DFT results

1. interstitial oxygen just below the Ni/Si-terminated (111) surface of NiSi, axes b < a < c, 1.3 O atoms/nm², most stable site 2.15 to 4.3 Å deep: BEEF-vdW on rescaled rev-vdW-DF2 geometries (remark: the same calculation in rev-vdW-DF2 missed its lab check on pure metals) absorption energy (O taken from gaseous H2O minus H2, negative if exothermic) 2.01 eV, energy relative to O on the surface 3.27 eV
2. H in a subsurface interstitial site of stepped Ir(211), H in its lowest-energy position at depths up to 2.15 Å, 1.4 atoms nm⁻²: r²SCAN+rVV10 on rescaled rev-vdW-DF2 geometries (remark: the same calculation in rev-vdW-DF2 missed its lab check on pure metals) absorption energy (H taken from gaseous ½ H2, negative if exothermic) 0.76 eV, energy relative to H on the surface 1.65 eV
3. subsurface H interstitial in Mo(110), H in its lowest-energy position at depths up to 2.15 Å, 1.8 atoms nm⁻²: rev-vdW-DF2 (remark: this method missed its lab check on pure metals) absorption energy (H taken from gaseous ½ H2, negative if exothermic) 0.73 eV, energy relative to H on the surface 1.44 eV
4. interstitial hydrogen just below the Al/Ir-terminated (110) surface of IrAl, H areal density 2.0 nm⁻², energetically preferred site between 2.15 and 4.3 Å deep: r²SCAN+rVV10 on rescaled rev-vdW-DF2 geometries (remark: the same calculation in rev-vdW-DF2 missed its lab check on pure metals) absorption energy (H taken from gaseous ½ H2, negative if exothermic) 1.37 eV, energy relative to H on the surface 2.08 eV
5. subsurface interstitial P under the Si-terminated tetragonal MoSi2(112) surface, 1.2 P atoms/nm², most stable site up to 2.15 Å deep: r²SCAN+rVV10 on rescaled rev-vdW-DF2 geometries (remark: the same calculation in rev-vdW-DF2 missed its lab check on pure metals; a host atom moved far off its site; metastable, as a structure with a displaced host atom lies over 1 eV lower) absorption energy (P taken from gaseous PH3 minus 3/2 H2, negative if exothermic) 3.83 eV, energy relative to P on the surface 4.82 eV
6. subsurface H interstitial in Ru(10-10), H in its lowest-energy position at depths up to 2.15 Å, 1.4 atoms nm⁻²: RPBE on rescaled rev-vdW-DF2 geometries (remark: the same calculation in rev-vdW-DF2 missed its lab check on pure metals) absorption energy (H taken from gaseous ½ H2, negative if exothermic) 0.57 eV, energy relative to H on the surface 0.99 eV
7. subsurface F interstitial in W(110), F in its lowest-energy position at depths up to 2.15 Å, 1.8 atoms nm⁻²: BEEF-vdW on rescaled rev-vdW-DF2 geometries (remark: the same calculation in rev-vdW-DF2 missed its lab check on pure metals) absorption energy (F taken from gaseous HF minus ½ H2, negative if exothermic) 4.84 eV, energy relative to F on the surface 6.00 eV
8. subsurface interstitial S under the Al-terminated θ-CuAl2(001) surface, 1.4 S atoms/nm², most stable site 2.15 to 5 Å deep: RPBE on rescaled rev-vdW-DF2 geometries (remark: the same calculation in rev-vdW-DF2 missed its lab check on pure metals) absorption energy (S taken from gaseous H2S minus H2, negative if exothermic) 1.31 eV, energy relative to S on the surface 3.19 eV
9. subsurface interstitial N under the ferromagnetic Co(0001) surface, N areal density 2.1 nm⁻², energetically preferred site between 2.15 and 4.3 Å deep: rev-vdW-DF2 (remark: this method missed its lab check on pure metals) absorption energy (N taken from gaseous NH3 minus 3/2 H2, negative if exothermic) 1.29 eV, energy relative to N on the surface 0.99 eV
10. subsurface O interstitial in Cu(100), O areal density 1.7 nm⁻², energetically preferred site between 2.15 and 4.3 Å deep: r²SCAN+rVV10 on rescaled rev-vdW-DF2 geometries (remark: the same calculation in rev-vdW-DF2 missed its lab check on pure metals) absorption energy (O taken from gaseous H2O minus H2, negative if exothermic) 2.38 eV, energy relative to O on the surface 2.29 eV
11. subsurface H interstitial in Rh(111), H areal density 1.8 nm⁻², energetically preferred site between 2.15 and 4.3 Å deep: rev-vdW-DF2 (remark: this method missed its lab check on pure metals) absorption energy (H taken from gaseous ½ H2, negative if exothermic) 0.35 eV, energy relative to H on the surface 0.88 eV
12. interstitial F atom beneath the NiSi2(111) surface with Si termination, F areal density 2.0 nm⁻², energetically preferred site between 2.58 and 5.16 Å deep: RPBE on rescaled rev-vdW-DF2 geometries (remark: the same calculation in rev-vdW-DF2 missed its lab check on pure metals) absorption energy (F taken from gaseous HF minus ½ H2, negative if exothermic) 2.59 eV, energy relative to F on the surface 3.92 eV